Within GGA-PBEsol, Cs$_{2}$NaInI$_{4}$ (P2/m) is found to have a conduction-band effective mass of 0.51 m0.